| Compound | Symmetry | System | Method | Result |
|---|---|---|---|---|
| wolframite-type MgWO4 | P2/c | temperature: 300, grain: 20, mass of: Mg, mass: 114.8 | Boltzmann equation in r2SCAN, with Mg's mass set to 114.8 | off-diagonal share of the phonon thermal conductivity at 300 K from r2SCAN Boltzmann transport with one atomic species assigned a different mass 4.00 %; four-phonon contribution to the total scattering rate of heat-carrying phonons at 300 K with one element's mass modified (BTE, r2SCAN) 5.0 %; mean free path above which phonons carry half of the heat at 300 K (Boltzmann transport equation, r²SCAN, altered mass for one element) 26.5 nm; a-axis lattice thermal conductivity κ<sub>lat</sub> at 300 K with mass substitution on one element (r2SCAN, phonon BTE) 6.72 W/m-K; b-axis lattice thermal conductivity at 300 K (BTE, r2SCAN) with the atomic mass of one element changed 4.81 W/m-K; phonon thermal conductivity in the c direction at 300 K from the BTE with r2SCAN force constants and one element assigned a different mass 10.17 W/m-K |
| (110)-oriented CsCl-type caesium bromide surface | Pm-3m | - | DFT-r2SCAN | specific surface energy 0.17 J m-2 |
| Ag<sub>2</sub>HgGeSe<sub>4</sub> | I-42m | - | DFT-HSE06 | E<sub>form</sub> -0.30 eV/atom |
| TaNb<sub>3</sub>Ga<sub>2</sub>C<sub>2</sub> | P3m1 | - | DFT-r2SCAN | middle principal plasma frequency normalised by the highest 1; α<sub>sol</sub> (flat surface) 47 %; daylight transmittance at a film thickness of 10 nm 24 %; localised surface plasmon Q factor (−ε<sub>1</sub>/ε<sub>2</sub>) for 633 nm light 0.00; spectral reflectance at 633 nm 47 %; reflectivity difference ΔR between polarisations at λ = 633 nm 2 points |
| (021)-oriented CoRu<sub>3</sub> surface | Cmmm | - | DFT-r2SCAN | work function Φ 5.00 eV |
| CuMn<sub>2</sub>O<sub>6</sub> | P-31m | - | DFT-r2SCAN | bulk modulus B<sub>0</sub> 185 GPa |
| Sr<sub>4</sub>SbAsO | I4mm | - | DFT-HSE06 | computed VBM–CBM gap 1.76 eV |
| Sr4Nb5O15 | C2/m | - | r2SCAN+rVV10, for the best-conducting or the mean polarisation | lowest plasmon energy (best-conducting or mean polarization) 1.95 eV |